| Compound | Theory | Remark | Result |
|---|---|---|---|
| Mo(OH)* → Mo* + OH* on the Mo(111) surface | rev-vdW-DF2 | - | Mo-O separation at the saddle point for the dissociating bond 3.67 Å; imaginary frequency of the transition state (magnitude, rigid slab) 79 cm⁻¹; transition-state net Bader charge of the adsorbate -0.70 e; change in forward activation energy on including zero-point energy -0.04 eV |
| reaction Mo(OH)* → Mo* + OH* on Si-terminated hexagonal MoSi2(10-11) | rev-vdW-DF2 | the saddle has no imaginary mode on a rigid slab | Mo-O separation at the saddle point for the dissociating bond 2.41 Å; transition-state net Bader charge of the adsorbate -0.37 e; change in forward activation energy on including zero-point energy 0.02 eV |